DFT results

Within DFT (PBEsol), interstitial Al in 4H-SiC [P63mc] (4H polytype, charge +1) (remark: from a small supercell, whose images affect the defect strongly) is found to have a distance from Al to C (the nearest C) of 1.84 Å, a stretching force constant between Al and C (the nearest C) of 16.5 eV/Å², a distance from Al to C (the 2nd nearest C) of 1.88 Å, a stretching force constant between Al and C (the 2nd nearest C) of 13.3 eV/Å², a distance from Al to C (the 3rd to 4th nearest C) of 1.96 Å and a stretching force constant between Al and C (the 3rd to 4th nearest C) of 7.7 eV/Å². A surface Zn atom (bonded to 2 O, and to 2 F of the adsorbate; 0.1 Å below the adsorbate-free surface's top heavy atom) beside reacted MoF6 (split into F5MoO (with O from the slab, on Zn) and F (on Zn)) on adsorbate-free wurtzite-type ZnO(10$\bar{1}$0) (θ = 0.75 nm⁻²) was studied in PBEsol ΔSCF on r²SCAN+rVV10 geometries (remark: its lab check passed, but had no case like this; other products may be lower), where its core-level Zn 2p3/2 binding-energy shift (relative to the substrate's own line) equals 0.87 eV. Within r²SCAN ΔSCF on r²SCAN+rVV10 geometries, a surface Al atom (bonded to 9 Al, and to O of the adsorbate; 0.1 Å above the adsorbate-free surface's top heavy atom; one of 2 alike) beside reacted CO2 (split into O (on Al) and CO (on Al)) on pristine Al(111) (θ = 0.91 nm⁻²) (remark: its lab check passed, but had no case like this; other products may be lower) is found to have a core-level Al 2p3/2 binding energy (from the Fermi level, calibrated to one measured line) of 73.10 eV, a core-level Al 2p3/2 binding-energy shift (relative to the substrate's own line) of 0.45 eV, an initial-state part of the Al 2p3/2 shift (relative to the substrate's own line) of 0.35 eV and a final-state (screening) part of the Al 2p3/2 shift (relative to the substrate's own line) of 0.10 eV. Within DFT (r2SCAN), Mg at an Ru site in a-Ru$_{70}$Ta$_{30}$ (site-averaged) (remark: this method missed its lab check; a learned potential made the glass; only 1 site gave a value; sites were chosen for an easy hop of the host's atom) is found to have an activation energy of the vacancy hop relative to Ru's own (barrier difference less binding) of -0.89 eV. a complex of one oxygen vacancy and 2 hydrogen atoms near the interface of Si$_{4}$O$_{5}$N$_{2}$ on Si(001) (a-Si$_{4}$O$_{5}$N$_{2}$ side of interface 1, d = 1.5 Å) was studied in TASK (remark: one site in one model; shallow levels aren't counted), where its stable charge across the gap of Si equals 0.00 e. Within ωB97M-V//r²SCAN+rVV10, MoCl5 adsorbed on Ge(100)-(2×1), with one OH and one H on each dimer, and every OH on the same side of the row (coverage 0.78 per nm², intact) (remark: not checked against measurements; a bond of the surface opens) is found to have an adsorption energy (negative if bound) of -2.17 eV. The etch step (*O)3SiF + HF(g) → (*O)2SiF2 + *OH (HF breaking the Si-O back bond; biaxially strained by -2%) on α-cristobalite SiO2(101) with 4.9 single silanols per nm² (1.57 nm² cell) was studied in transition-state theory on r²SCAN+rVV10 (remark: this method missed its lab check on barriers; a lower path may exist), where its log10 of the rate of crossing the barrier in s⁻¹ (from the gas at 1 Torr, per free site, 250 °C) equals -6.5, its log10 of the rate of crossing the barrier in s⁻¹ (from the gas at 1 Torr, per free site, 600 °C) equals -2.8, its log10 of the rate constant of crossing the barrier in s⁻¹ (from the adsorbed state, 25 °C) equals -14.2, its log10 of the rate constant of crossing the barrier in s⁻¹ (from the adsorbed state, 250 °C) equals -2.9 and its log10 of the rate constant of crossing the barrier in s⁻¹ (from the adsorbed state, 600 °C) equals 3.2. Within HSE06 on r²SCAN geometries, a Ga atom (neighbours O at 1.87, 1.89, 1.93, 1.99 and 2.01 Å; nearest metal Zn at 2.80 Å; 3.84 Å from the defect) at an O vacancy holding one H (charge 0; as H on metal; the missing O was bonded to 2 Ga and 1 Zn; nearest metals Ga at 1.7 Å, Zn at 2.0 Å, Ga at 2.3 Å, Zn at 3.2 Å and Ga at 3.3 Å) in amorphous In-Ga-Zn oxide (In:Ga:Zn = 1:3:6) (remark: a learned potential made the glass; this form is never the stable one in HSE06) is found to have a net s spin on the atom (in its PAW sphere) of 0.004 electrons, a net p spin on the atom (in its PAW sphere) of 0.004 electrons and a net d spin on the atom (in its PAW sphere) of 0.001 electrons. Within transition-state theory with Eckart tunneling on PW6B95-D3(BJ)//ωB97X-D3(BJ), the gas-phase abstraction Rh(cod)Cp + F → Rh(cyclo[CH2CH2CHCHCH2CHCHCH])Cp + HF (cod: 1,5-cyclooctadiene) (remark: not checked against measurements; in ωB97M-V at 300 °C it's limited by collisions, so only an upper bound; overstated, as the saddle lies below the reactants) is found to have a log10 of the rate constant in cm³ molecule⁻¹ s⁻¹ (100 °C, high-pressure limit) of -9.3, a log10 of the rate constant in cm³ molecule⁻¹ s⁻¹ (200 °C, high-pressure limit) of -9.2, a log10 of the rate constant in cm³ molecule⁻¹ s⁻¹ (300 °C, high-pressure limit) of -9.2 and a log10 of the rate constant in cm³ molecule⁻¹ s⁻¹ (400 °C, high-pressure limit) of -9.2. Vanadium (V, which isn't a vacancy) on Al's site in alpha-Al2O3 [R-3c] (net spin 1 μB at charge +1 and 2 μB at charge 0) was studied in HISS + one-dimensional multiphonon theory with HSE06 coupling (remark: from an extrapolated curve; depends on where the coupling is taken; such values missed their lab check badly, and real capture can be far faster), where its direct multiphonon capture cross-section at 300 K (hole capture at charge 0) equals 1.7e-19 cm². Within transition-state theory with Eckart tunneling on PW6B95-D3(BJ)//ωB97X-D3(BJ), the gas-phase abstraction Rh(MeCp)(chd) + F → Rh(cyclo[C(CH2)CHCHCHCH])(chd) + HF (chd: 1,3-cyclohexadiene) (remark: not checked against measurements; in ωB97M-V at 300 °C it's limited by collisions, so only an upper bound; overstated, as the saddle lies below the reactants) is found to have a log10 of the rate constant in cm³ molecule⁻¹ s⁻¹ (100 °C, high-pressure limit) of -9.3, a log10 of the rate constant in cm³ molecule⁻¹ s⁻¹ (200 °C, high-pressure limit) of -9.2, a log10 of the rate constant in cm³ molecule⁻¹ s⁻¹ (300 °C, high-pressure limit) of -9.2 and a log10 of the rate constant in cm³ molecule⁻¹ s⁻¹ (400 °C, high-pressure limit) of -9.2. Al,P-codoped polar orthorhombic Hf$_{0.5}$Zr$_{0.5}$O$_{2}$ (Pca2₁) with 3.12% Al and 3.12% P on the cation sites (cell relaxed to zero stress, single Hf$_{15}$Zr$_{15}$AlPO$_{64}$ SQS, all units switched together through Pbcm, oxygen penetrating the cation planes) was studied in HSE06 on r²SCAN+rVV10 geometries, where its computed band gap (at the transition state) equals 5.50 eV. The reaction SbH3(g) → SbH2* + H* (dissociative adsorption; SbH2 goes to the Ga atom and H to the Sb atom) at two bonded surface atoms (bare Ga and bare Sb) on clean GaSb(110) (1.58 nm² cell) was studied in r²SCAN+rVV10 (remark: this method missed its lab check on barriers), where its activation barrier (from the adsorbed state) equals 0.81 eV, its transition-state energy (relative to the separated reactants) equals 0.18 eV and its reverse barrier equals 0.59 eV. the elementary step SiHCl$_{3}$* → SiCl$_{3}$* + H* on RuSi(110) (CsCl structure, Ru/Si termination) precovered with 12.3 O nm⁻² (A = 0.97 nm²) was studied in harmonic transition-state theory on RPBE//rev-vdW-DF2 (remark: the layer has a lower arrangement that the search missed; the barrier may be too high, as the path starts above the reactants' lowest state; the surface itself rearranges; counts from the reactant's rearranged layer; the top may be too high, as its layer is in a higher form than the reactant's; the search may have missed a lower arrangement of the layer; may include a further rebuilding of the surface; may be too fast, as any rise to the separated fragments isn't counted), where its log10 of the reaction probability per collision from the gas (300 °C, if the layer doesn't block it) equals -25.2. Within DFT (r2SCAN), Al$_{3}$V [I4/mmm, No. 139] (D0₂₂-type, tensile strain along [100] with all other stress components relaxed) (remark: run without spin, though a magnetic state lies lower at the highest stress) is found to have a transverse strain (perpendicular to the load and to [010], at 1% tensile strain) of -0.1 %, a transverse strain (perpendicular to the load and to [010], at 2.5% tensile strain) of -0.2 %, a transverse strain (perpendicular to the load and to [010], at 5% tensile strain) of -0.3 %, a transverse strain (perpendicular to the load and to [010], at 7.5% tensile strain) of -0.3 %, a transverse strain (perpendicular to the load and to [010], at 10% tensile strain) of -0.2 % and a transverse strain (perpendicular to the load and to [010], at 12.5% tensile strain) of 0.2 %. Within optB88-vdW//rev-vdW-DF2, Al(CH$_{3}$)$_{3}$* on Al/Ir-terminated IrAl(110) precovered with 7.8 CH$_{3}$/nm² (A = 1.02 nm²) (remark: the same calculation in rev-vdW-DF2 missed its lab check on clean surfaces; an adsorbed state may be short-lived) is found to have an adsorption energy (negative if bound) of -0.64 eV. [Ir(C$_{2}$H$_{7}$NO)(H$_{2}$O)$_{4}$]³⁺ in aqueous solution (octahedral, singlet, ligand bound by 1 alcohol OH and 1 amine N, protonated at coordinated alcohol O; ligand, in any protonation state: ethanolamine) was studied in ωB97M-V/SMD//B3LYP-D4 with 12 explicit outer waters, where its total intrinsic atomic orbital charge on the outer waters equals 0.82 e. Within optB86b-vdW on r²SCAN geometries, Pd migration by the interstitial mechanism in Ti3SiC2 [P63/mmc] (remark: not checked against measurements) is found to have a migration barrier (within the (001) plane) of 0.18 eV and a solution energy at the highest saddle (against bulk Pd) of 0.80 eV. Within DFT (r2SCAN), an O atom (bonded to 2 In and 2 Zn; 3.04 Å from the defect) at an O vacancy holding two H (charge +2; as one H on metal and a hydroxyl; the missing O was bonded to 4 Zn; nearest metals Zn at 1.9 Å, Zn at 1.9 Å, Zn at 2.0 Å, Zn at 2.0 Å and Ga at 3.6 Å) in amorphous indium gallium zinc oxide with an atomic ratio of In:Ga:Zn = 5:1:6 (remark: not checked against measurements; a learned potential made the glass; without the cell's charged background, about 0.2 eV higher per unit of positive charge; with the core hole its sign may differ) is found to have an initial-state O 1s binding-energy shift (relative to its element's mean in the defect-free film) of 0.27 eV and an initial-state O 1s binding-energy shift (relative to the same atom without the defect) of 0.13 eV. Within DFT (r2SCAN), the vacancy-C pair (V$_\text{Al}$–C$_\text{i}$) in Al$_{6}$Re [Cmcm, No. 63] (V_Al(8f)) is found to have a relaxation volume (224-site supercell) of 0.1 Å³, a distance from the defect atom to the nearest Re atom of 1.94 Å and a distance from the C defect atom to the center of the vacant site of 1.53 Å. Within r²SCAN+rVV10//rev-vdW-DF2, N$_{2}$H$_{4}$ adsorbed on a (10$\bar{1}$5) ruthenium surface already carrying 1.8 ethylcyclopentadienyl ligands per square nanometer (A = 1.69 nm²) (remark: the same calculation in rev-vdW-DF2 missed its lab check on clean surfaces; the clean surface's cell may differ in width) is found to have a change in adsorption energy from the clean surface (positive if weaker) of 0.67 eV. MoCl$_{5}$ on bare θ-TaN(0001) with an Ta outermost layer (coverage 1.12 per nm², reacted: split into MoCl2 (on Ta) and 3 × Cl (on Ta), 3 Mo-Cl bonds opened) was studied in vdW-DF2 (remark: the surface is metastable, as it has a lower form), where its shortest bond from adsorbate Mo to surface Ta equals 2.60 Å. the reaction 2 Ni(acac)2(g) + 14 Al(CH3)2Cl(g) + 13/2 H2(g) → Ni2Al3(s) + 4 Al(acac)(CH3)2(g) + 7 Al(CH3)Cl2(g) + 13 CH4(g) (acac: acetylacetonate) was studied in rev-vdW-DF2 (remark: this method missed its lab check, putting depositions too far uphill), where its electronic reaction energy equals -19.48 eV, its reaction free energy with each gas at 1 bar (200 °C) equals -17.49 eV, its reaction free energy with each gas at 1 bar (300 °C) equals -17.30 eV and its reaction free energy with each gas at 1 bar (400 °C) equals -17.08 eV. Within r²SCAN ΔSCF on r²SCAN+rVV10 geometries, a Cl atom (in Cl3Mo; bonded to Mo) of the adsorbed product of the step MoCl4* → MoCl3* + Cl* (earlier: MoCl5 dissociates at its bond to Cl) on pristine Ir(111) (θ = 0.98 nm⁻²) (remark: not checked against measurements; the product may have lower forms; a charge-transfer final state, so the main line may lie higher) is found to have a core-level Cl 2p3/2 binding-energy shift (relative to Cl bonded to H in gaseous HCl, after adding the adsorbate-free surface's work function) of -4.46 eV and a final-state (screening) part of the Cl 2p3/2 shift (relative to Cl bonded to H in gaseous HCl, after adding the adsorbate-free surface's work function) of -3.87 eV.